Calculations on tetragonal Fe2BaC2 (space group I4/mmm, tetragonal) with MS1 yield a formation enthalpy of 0.1 eV per atom. Calculations on tetragonal Hg4MgSe4Te (space group I-4m2, tetragonal) with DFT (r2SCAN) (remark: without LO-TO splitting) yield a highest-frequency Γ mode without LO–TO splitting of 275 cm-1. With DFT-PBEsol, we obtain for trigonal Sn2V6O (space group P-3m1, trigonal) a formation enthalpy of -0.6 eV per atom. With DFT (r2SCAN), we obtain for infinite-layer SrCuO2 (space group P4/mmm) (+3.6% uniaxial strain along [110]) an a of 3.960 Å, a lattice parameter c of 3.426 Å, a density of 5.667 g/cc, an average nearest-neighbour interatomic distance of 2.139 Å, a shortest O nearest-neighbour distance of 1.980 Å and a longest O bond length in the first coordination shell of 1.980 Å. In the lab, unstrained SrCuO2 (Cmcm) shows a density of 5.32 g/cm³ (single crystal, X-ray density). In the lab, unstrained SrCuO2 (tetragonal, P4/mmm) shows a = 3.93, c = 3.43 Å.